DFT results

Task: estimate the HSE result for the point defect Ag_Ga in InGaZnO4 (indium gallium zinc oxide) in #10 (ordered-cation model, N↑ − N↓ equivalent to 1 μB at q = +1 and 0 μB at q = 0) (remark: such values missed their lab check).
Answer: effective phonon energy (charge +1, along the +1/0 configuration coordinate) 17 meV, relaxation energy (charge 0, from the geometry of charge +1) 0.87 eV, Huang Rhys factor (charge 0, from the geometry of charge +1) 33, effective phonon energy (charge 0, along the +1/0 configuration coordinate) 21 meV and emission width at 0 K (electron capture at charge +1) 0.41 eV

Q: What does HSE give for the point defect Mg_Hf in monoclinic hafnium dioxide (net spin moment: 1 μB for charge -1, 0 μB for charge -2) (remark: one charge is never the lowest (negative U); such values missed their lab check)?
A: The effective phonon energy (charge -1, along the -1/-2 configuration coordinate) is 29 meV, the relaxation energy (charge -2, from the geometry of charge -1) is 1.40 eV, the Huang Rhys factor (charge -2, from the geometry of charge -1) is 38, the effective phonon energy (charge -2, along the -1/-2 configuration coordinate) is 33 meV and the emission width at 0 K (electron capture at charge -1) is 0.56 eV.

Q: What does r²SCAN give for the As_Si–H_i pair in low quartz (silicon dioxide) (total magnetic moment 1 μB for q = +1 and 0 μB for q = 0, metastable configuration at q = +1) (remark: it has rearranged away from the named sites; one charge is never the lowest (negative U); such values missed their lab check)?
A: The effective phonon energy (charge +1, along the +1/0 configuration coordinate) is 41 meV, the relaxation energy (charge 0, from the geometry of charge +1) is 1.44 eV, the Huang Rhys factor (charge 0, from the geometry of charge +1) is 27, the effective phonon energy (charge 0, along the +1/0 configuration coordinate) is 45 meV and the emission width at 0 K (electron capture at charge +1) is 0.59 eV.